DFT results

Task: estimate the HSE result for W3Te2Se4 (space group P-6m2, hexagonal).
Answer: computed E_g (direct) 1.10 eV, computed E_g^SOC 0.78 eV and computed SOC-corrected minimum direct gap 0.78 eV

Task: estimate the r²SCAN result for Ca3PdSn5 (space group P-62m, hexagonal).
Answer: mean Bader charge on calcium atoms 1.38 e, mean Bader charge on palladium atoms -0.91 e and mean Bader charge on tin atoms -0.64 e

Q: What does r²SCAN+rVV10 give for C12H12BIN8Pb (space group P-1, triclinic)?
A: The V_zz(I) is 18.4 ×10²¹ V/m², the asymmetry parameter of the electric field gradient at I is 0.36, the I quadrupolar coupling constant C_Q (absolute value) is 307 MHz and the highest zero-field quadrupole resonance frequency of the I nuclei is 89.9 MHz.

Task: estimate the r²SCAN+rVV10 shifted to the HSE06 gap result for Tl5TaS4Cl2 (space group Amm2).
Answer: long-wavelength limit of the optical refractive index n_∞ 2.41, electronic contribution to the dielectric constant 5.82, real part of the complex refractive index at 589 nm 2.61, Δn (long-wavelength limit) 0.114, birefringence at 589 nm 0.159 and direct absorption onset at α = 1 μm⁻¹ 2.82 eV

Task: estimate the r²SCAN+U+rVV10 result for CoAsO4 (space group C2/m).
Answer: ratio of bulk modulus to shear modulus 1.44, speed of sound (longitudinal) 5.65 km s⁻¹, v_t 3.39 km s⁻¹, average acoustic velocity 3.75 km s⁻¹, characteristic Debye temperature Θ 515 K and minimum lattice thermal conductivity 1.5 W/mK

Q: What does r²SCAN+rVV10 shifted to the HSE06 gap give for Cs4K2BiAs (space group P-6m2, hexagonal)?
A: The long-wavelength limit of the optical refractive index n_∞ is 2.69, the electronic contribution to the dielectric constant is 7.22, the real part of the complex refractive index at 589 nm is 1.47, the Δn (long-wavelength limit) is 0.084, the birefringence at 589 nm is 1.510 and the direct absorption onset at α = 1 μm⁻¹ is 0.92 eV.

Task: estimate the r²SCAN result for Ti4RhBi2 (space group I4/mcm, tetragonal).
Answer: E_form -0.41 eV/atom

Task: estimate the r²SCAN result for AgMgGe2O6 (space group C2/c, monoclinic).
Answer: critical temperature for antiferromagnetic order 47 K, mean-field transition temperature T_MF 77 K, Weiss constant θ -2.8 K, magnon bandwidth 59 meV, fastest spin-wave speed 16 km s⁻¹ and magnon velocity (minimum) 7.0 km s⁻¹

Task: estimate the r²SCAN+U result for NaCrSi2O6 pyroxene.
Answer: mean Bader charge on sodium atoms 0.89 e, mean Bader charge on chromium atoms 1.95 e, mean Bader charge on silicon atoms 3.33 e and mean Bader charge on oxygen atoms -1.58 e

Task: estimate the r²SCAN+rVV10 result for C15H12BrFN2O4 (space group P1, triclinic).
Answer: computed E_g (direct) 2.94 eV

Q: What does r²SCAN+U give for Ce3WO6Cl3 (space group P6_3/m, hexagonal)?
A: The mean atomic volume is 15.9 Å3/atom.

Task: estimate the r²SCAN result for TmAgSn (space group P63mc).
Answer: worst-axis ρ_0λ 125 ×10⁻¹⁶ Ω m²

Q: What does r²SCAN give for Ir-193 Moessbauer spectrometry of Ti3Ir4In (space group P4/mmm, tetragonal)?
A: The isomer shift (IS) at the Ir site relative to Ir metal is 0.71 mm/s.

Task: estimate the r²SCAN result for ordered K0.5Na1.5ZnGe (space group Pm, monoclinic).
Answer: K 3p orbital occupancy per atom 6.0, mean energy of the filled potassium 3p states measured from the Fermi level -14.92 eV, Zn 3d orbital occupancy per atom 10, mean energy of the filled zinc 3d states measured from the Fermi level -7.42 eV, Ge 4s orbital occupancy per atom 1.7 and mean energy of the filled germanium 4s states measured from the Fermi level -7.85 eV

Task: estimate the r²SCAN result for Li3Ce2USe6 (space group C2/m, monoclinic).
Answer: effective mass of electrons 0.57 m_e

Task: estimate the r²SCAN result for ordered BaZn2Ga0.5Al1.5 (space group P-4m2, tetragonal).
Answer: CIELAB lightness L* 78, a* coordinate in CIELAB color space 3, CIELAB b* (+ yellow, − blue) -1 and chroma in the CIE L*a*b* colour space 3

Task: estimate the r²SCAN+rVV10 result for Cs2YScSe4 (space group P-3m1, trigonal).
Answer: V_zz(Cs) -16.9 ×10²¹ V/m², asymmetry parameter of the electric field gradient at Cs 0.00, Cs quadrupolar coupling constant C_Q (absolute value) 1.40 MHz, highest zero-field quadrupole resonance frequency of the Cs nuclei 0.301 MHz, V_zz(Y) 0.51 ×10²¹ V/m² and asymmetry parameter of the electric field gradient at Y 0.00

Task: estimate the HSE result for FrAuBr3 (space group I4/mmm, tetragonal).
Answer: computed E_g (direct) 0.91 eV, computed E_g^SOC 0.86 eV and computed SOC-corrected minimum direct gap 0.90 eV

Task: estimate the r²SCAN+rVV10 result for CsPrHgSe3 (space group Cmcm) (remark: 4f levels left out).
Answer: band-gap shift per unit pressure 21.1 meV/GPa, computed hydrostatic deformation potential of the gap (dE_g/dlnV) -0.51 eV, computed logarithmic volume derivative of the minimum direct bandgap -0.51 eV and bulk modulus 24.4 GPa

Task: estimate the r²SCAN result for ordered SrSn0.5Ge0.5 (space group P2_1/m, monoclinic).
Answer: interband part of Im ε(ω) at a photon energy of 0.5 eV 7.6, interband part of Im ε(ω) at a photon energy of 0.75 eV 9.7, interband part of Im ε(ω) at a photon energy of 1 eV 5.5, interband part of Im ε(ω) at a photon energy of 1.25 eV 3.5, interband part of Im ε(ω) at a photon energy of 1.5 eV 5.1 and interband part of Im ε(ω) at a photon energy of 2 eV 13

Q: What does r²SCAN give for Y2Pt3GaAl4 (space group P-4m2, tetragonal)?
A: The ħω_p is 4.86 eV, the rms Fermi velocity ⟨v_F²⟩^(1/2) is 5.29 ×10⁵ m/s, the ρ_0λ product is 12.2 ×10⁻¹⁶ Ω m², the ω_p,min is 3.02 eV, the largest principal plasma frequency is 5.55 eV and the resistivity scaling figure of merit ρλ for the best axis is 9.38 ×10⁻¹⁶ Ω m².

Q: What does r²SCAN+rVV10 give for CsRbGd2Te4 (space group P-6m2)?
A: The separation of the two highest valence bands in the VBM spin channel is 0.00 eV.

Q: What does r²SCAN+rVV10 give for C16H24N6O8 (space group P-1, triclinic)?
A: The effective mass of electrons is 9.40 m_e.

Q: What does r²SCAN give for Sr5Ru4O15 (space group P-3c1, trigonal)?
A: The ρ is 5.98 g/cm³.

Task: estimate the r²SCAN result for BaSr2MgSi2O8 (space group P-3m1, trigonal).
Answer: mean Bader charge on barium atoms 1.62 e, mean Bader charge on strontium atoms 1.62 e, mean Bader charge on magnesium atoms 1.77 e, mean Bader charge on silicon atoms 3.29 e and mean Bader charge on oxygen atoms -1.65 e

Task: estimate the r²SCAN+rVV10 result for HgGeS (space group P3m1, trigonal).
Answer: computed E_g (direct) 1.53 eV and computed E_g^SOC 0.71 eV

Q: What does r²SCAN give for Ba2ZnO2F2 (space group I4/mmm, tetragonal)?
A: The E above hull is 66 meV atom⁻¹, the cohesive energy per atom is 4.88 eV/atom and the ρ is 5.93 g/cm³.

Q: What does r²SCAN give for Ta2WRh (space group P4/mmm) (remark: metallic, and in good metals electrons carry most of the heat)?
A: The ratio of bulk modulus to shear modulus is 3.02, the speed of sound (longitudinal) is 4.73 km s⁻¹, the v_t is 2.27 km s⁻¹, the average acoustic velocity is 2.55 km s⁻¹, the characteristic Debye temperature Θ is 299 K and the minimum lattice thermal conductivity is 0.80 W/mK.

Q: What does HSE give for KBaFeO3 (space group Cmce, orthorhombic)?
A: The computed E_g (direct) is 4.45 eV.

Q: What does r²SCAN give for SrAu9Bi2 (space group R-3m, rhombohedral)?
A: The DOS at the Fermi level (SOC included) is 0.38 per eV per atom.

Task: estimate the r²SCAN result for YPd3Au2 (space group Cmmm).
Answer: E_form -0.65 eV/atom

Task: estimate the r²SCAN result for Gd4O4Se3 (space group Amm2).
Answer: Se 4p orbital occupancy per atom 4.5 and occupied Se 4p band center relative to the valence band maximum -2.44 eV